Calculated properties

Task: estimate the r2SCAN+DMFT at 600 K with a fixed double counting, paramagnetic, with an assumed rate for phonons result for Mn2Ga5 (space group P4/mbm).
Answer: resistivity at 600 K by DMFT 159 μΩ cm and Seebeck coefficient at 600 K by DMFT -3 μV/K

Task: estimate the r2SCAN+DMFT at 600 K with a fixed double counting, paramagnetic, with an assumed rate for phonons result for Co8Pt3 (space group C2/m).
Answer: resistivity at 600 K by DMFT 26 μΩ cm

Task: estimate the r2SCAN+DMFT at 600 K with a fixed double counting, paramagnetic, with an assumed rate for phonons result for Fe<sub>4</sub>Co<sub>3</sub> (space group R-3m).
Answer: resistivity at 600 K by DMFT 58.6 μΩ cm and paramagnet's Seebeck coefficient at 600 K by DMFT 0.0 μV/K

Q: What does r2SCAN+DMFT at 600 K with a fixed double counting, paramagnetic, with an assumed rate for phonons give for LuMn<sub>6</sub>AlGe<sub>5</sub> (space group P6mm)?
A: The resistivity at 600 K by DMFT is 166 μΩ cm and the paramagnet's Seebeck coefficient at 600 K by DMFT is -3 μV/K.

Task: estimate the r2SCAN+DMFT at 600 K, paramagnetic, with an assumed rate for phonons result for cubic sodium tungsten bronze (NaWO<sub>3</sub>) (remark: with mostly assumed scattering).
Answer: resistivity at 600 K by DMFT 31 μΩ cm and Seebeck coefficient at 600 K by DMFT -5.6 μV/K

Task: estimate the r2SCAN+DMFT at 600 K with a fixed double counting, paramagnetic, with an assumed rate for phonons result for D03 Fe<sub>3</sub>Ga (space group Fm-3m).
Answer: resistivity at 600 K by DMFT 182 μΩ cm and paramagnet's Seebeck coefficient at 600 K by DMFT -8 μV/K

Task: estimate the r2SCAN+DMFT at 600 K with a fixed double counting, paramagnetic, with an assumed rate for phonons result for CoPd<sub>5</sub> (space group Cmmm).
Answer: resistivity at 600 K by DMFT 39 μΩ cm and Seebeck coefficient at 600 K by DMFT -8.3 μV/K

Task: estimate the r2SCAN+DMFT at 600 K with a fixed double counting, paramagnetic, with an assumed rate for phonons result for Tc<sub>4</sub>FeAl<sub>5</sub> (space group Pmmm) (remark: with mostly assumed scattering).
Answer: resistivity at 600 K by DMFT 20 μΩ cm